Calculated properties

| Crystal | Space group | Case | Functional | Remark | Result |
|---|---|---|---|---|---|
| AcAt3 | - | (0001) film, about 12 Å thick, with Br for the outermost At | sX-LDA | - | calculated band gap E$_g$ 2.78 eV |
| Cd$_2$ZnTe$_3$ | Cc | (010) surface plane, 20.2 Å film | WC | - | electron affinity (EA) 4.07 eV |
| ordered Si$_{0.5}$Sn$_{0.5}$ | P1 | - | r2SCAN | - | unit cell dimension a 4.229 angstrom; b-axis length 7.348 angstrom; unit-cell edge length c 7.394 angstrom |
| YGe2TaO8 | I-4 | neutral Li interstitial, 24-atom cell, from the pure elements | vdW-DF2 | doubtful: it includes the strain energy of another functional's geometry | E$_f$ 0.62 eV |
| Ta$_2$S$_3$ | P2$_1$/m | (110) surface plane, 11.4 Å film | HSE03 | doubtful: this k-mesh is coarse for a metal | ionization potential (IP) 3.39 eV |
| Ba$_2$SrCl$_6$ | Immm | (100) surface plane, 10.1 Å film | r2SCAN | - | electron affinity (EA) 1.03 eV |
| SrBeF$_4$ | P2$_1$/c | Al on the Be site (AlBe), 1 in 8 | r2SCAN+D3(BJ)-ATM | - | total spin moment per cell 1 Bohr magnetons; max. atomic spin moment m$_s$ 0.089 Bohr magnetons |
| ScZr$_4$TiSi$_4$ | P4/m | Ni on the Si site (NiSi), 1 in 16 | r2SCAN | - | unit cell dimension a 6.983 angstrom; unit-cell edge length c 3.731 angstrom; average of the 9 shortest interatomic distances from the doping site 2.726 angstrom; relative change in volume per atom -0.300 % |
| Nb2Mo2O11 | R-3m | sheet, 2 layers | optB86b-vdW | - | ionization potential (IP) 8.87 eV |
| Hf$_3$NbMo$_2$N$_6$ | R3 | - | TPSS | - | DOS near E$_F$ (about ±0.4 eV) 0.279 states/eV per atom |
| Ce$_2$S$_3$ | - | (001) film, about 8 Å thick, with Se for the outermost S | r2SCAN | - | net spin moment 0.40 μB per atom |
| Sc4ZrCu | P4/mmm | neutral Sc-on-Cu antisite, 24-atom cell | mTASK | - | DOS near E$_F$ (about ±0.4 eV) 1.134 states/eV per atom |
| Fr$_3$CuAg$_2$Sb$_2$ | C2/m | - | HSE06 | - | formation enthalpy -0.33 eV atom⁻¹ |
| Ga$_{13}$Pb$_2$Al$_{10}$N$_{25}$ | P1 | close pair | PBEsol | - | E(pair) − E(isolated defects) -0.385 eV |
| BaPbAl$_4$S$_8$ | P422 | - | HSE06 | - | mean atomic volume 24.4 Å^3/atom |
| MgCo$_3$Al$_2$ | - | (110) film, about 8 Å thick | LDA | - | DOS near E$_F$ (about ±0.2 eV) 1.221 states/eV per atom; spin polarization P close to the Fermi level -56.14 %; max. atomic spin moment m$_s$ 0.714 Bohr magnetons |
| MgSc$_4$Ag$_5$ | P4/mmm | (101) surface plane, 9.8 Å film | HSEsol | doubtful: it includes the strain energy of another functional's geometry | surface formation energy 1.51 J/m² |
| Ca2VO3 | C2/m | neutral O vacancy (next to 3 Ca and 3 V), 48-atom cell | optB88-vdW | - | calculated maximum gap around the Fermi energy 0.790 eV; calculated ε(lowest unoccupied) − ε(highest occupied) 0.790 eV |
| Ti$_2$NbRh$_3$ | P4/mmm | - | PET-MAD-S 1.6 (machine-learned potential) | - | elastic stiffness coefficient c$_{44}$ 69.59 GPa; ν (Hill average) 0.373; v$_L$ (polycrystal) 5.131 km s⁻¹; aggregate shear-wave velocity V$_S$ 2.305 km s⁻¹; Θ$_D$ (elastic) 313.3 K |
| α-UO3 | P-3m1 | (10-10) surface, 16.3 Å film | rVV10+U | - | electron affinity (EA) 5.81 eV |
| HfZr$_3$N | Pm$\bar{3}$m | - | HSE06 | - | DOS near E$_F$ (about ±0.4 eV) 0.661 states/eV per atom |
| SrRu$_2$O$_6$ | P$\bar{3}$1m | F on the O site (FO), 1 in 18 | PBEsol | doubtful: the cells may differ in a second way, such as a distortion that only some of them made, so their differences needn't come from the stated change | substitution energy E$_{sub}$ -1.04 eV |
| CuInAl4O8 | F-43m | - | HSE06 | - | calculated ε(lowest unoccupied) − ε(highest occupied) 1.626 eV |
| Sc$_3$Cu$_3$SiGe$_2$ | P31m | Zn on the Cu site (ZnCu), 1 in 9 | HSE06 | - | substitution energy E$_{sub}$ 0.32 eV |
| Cs$_2$AlF$_5$ | P4/mmm | - | r2SCAN | - | elastic stiffness coefficient c$_{33}$ 84.62 GPa; elastic stiffness coefficient c$_{44}$ 19.53 GPa; ν (Hill average) 0.257; v$_L$ (polycrystal) 3.672 km s⁻¹; aggregate shear-wave velocity V$_S$ 2.099 km s⁻¹; Θ$_D$ (elastic) 252.6 K |
| MnPdNi$_2$ | P4/mmm | - | r2SCAN | - | DOS near E$_F$ (about ±0.4 eV) 0.646 states/eV per atom; spin polarization P close to the Fermi level -43.40 %; max. atomic spin moment m$_s$ 3.865 Bohr magnetons |
| AlN | R3m | neutral Al monovacancy (VAl) (site 1 of 5), 70-atom cell | PBEsol | - | total spin moment per cell 3 Bohr magnetons; max. atomic spin moment m$_s$ 0.481 Bohr magnetons |
| SrCuO2 | Cmcm | (100) surface, 5.4 Å film | HSE06 | doubtful: it includes the strain energy of another functional's geometry | surface formation energy 1.07 J/m² |
| Ba$_2$Nb$_5$O$_9$ | P4/mmm | Na on the Ba site (NaBa), 1 in 4 | r2SCAN | - | unit cell dimension a 4.156 angstrom; unit-cell edge length c 12.23 angstrom; average of the 12 shortest interatomic distances from the doping site 2.914 angstrom; relative change in volume per atom -1.231 % |
| SnWS$_3$Se | C2/m | - | r2SCAN+D3(BJ) | - | mean atomic volume 21.7 Å^3/atom |
| MgNiP | P4/nmm | (100) surface plane, 7.5 Å film | r2SCAN | - | electron work function 4.25 eV |
| Ti$_2$Mo | I4/mmm | (001) surface plane, 4.7 Å film | PBEsol | - | electron work function 3.56 eV |